Crystal  Space group  Case  Method  Remark  Result
MnTiSb2O8  Cmmm  (010) surface, ending in 2 O over MnTiSb2O4  r2SCAN+U  -  empty surface states below conduction bottom 0.14 eV; tensile surface stress averaged over directions 1.8 N/m
diamond (C)  -  Al$_{C}$-C$_{i}$ pair  hybrid DFT (HSE06)  -  net spin moment (charge 0) 1 μB; net spin moment (charge -2) 1 μB
ThCr2Si2-type As$_2$LaPd$_2$  -  (1 0 1) slab, As termination above Pd  DFT (r2SCAN)  -  tensile surface stress averaged over directions 1.0 N/m
Aurivillius-phase Bi$_2$O$_9$SrTa$_2$  Cmc2$_1$  Er$_{Bi}$  r2SCAN with HSE06 band edges  4f levels left out  transition level above valence band (+4/0) 0.83 eV; transition level below conduction band (+4/0) 2.92 eV
Pa2N3Cl  C2/m  -  r2SCAN+rVV10  -  nearest neighbours (Pa–N) 2.18 Å; nearest neighbours (Pa–Cl) 2.92 Å
hexagonal C$_2$CrSc  P6$_3$/mmc  (10$\bar{1}$0) slab, Cr (out of CrC$_2$) termination above 2 C (out of CrC$_2$) and 2 Sc  DFT (r2SCAN)  -  outer atoms move out from slab middle (Cr) -0.13 Å
FeVSe2  P21/c  -  r2SCAN+rVV10  -  exfoliation energy 20.3 meV/Å²; exfoliation energy 61 meV/atom; layer ionisation energy 5.07 eV; layer electron affinity 4.84 eV; layer net moment 1 μB per formula unit
gamma-O$_2$Se  -  (0 1 0) slab, a half layer of O termination above Se (out of SeO), O (out of SeO), O, a half layer of O and Se, from the bulk band edges  r2SCAN+rVV10  -  electron affinity 4.09 eV
Cd2ZnTe2Se  Cmc21  F on Te's site, in the growth that favours it most  r2SCAN+rVV10 with HSE06 band edges  -  formation energy with Fermi level at valence band top (charge +1) 0.37 eV; formation energy with Fermi level at valence band top (charge 0) 1.91 eV; formation energy with Fermi level at valence band top (charge -1) 2.71 eV; formation energy with Fermi level at valence band top (charge -2) 5.40 eV
monoclinic BaH$_2$O$_4$Sn$_2$  P2$_1$/m  C$_{O}$, at (0.79, 0.25, 0.71) on a 2e lattice site  r2SCAN+rVV10 with HSE06 band edges  -  zero phonon line (electron capture at charge +2) 1.96 eV; relaxation energy (electron capture at charge +2) 1.20 eV; emission peak if radiative (electron capture at charge +2) 0.77 eV; emission width at 300 K (electron capture at charge +2) 0.61 eV
tetragonal AgCuSnTe$_4$Zn  I$\bar{4}$  Cu$_{Zn}$, defect formation energy minimized over growth conditions  r2SCAN+rVV10 with HSE06 band edges  -  formation energy with Fermi level in mid gap 0.07 eV
tetragonal Bi$_3$O$_2$Sr$_7$  I4/mmm  (1 0 1) slab, a half layer of Sr termination above SrO  r2SCAN+rVV10  -  work function 2.78 eV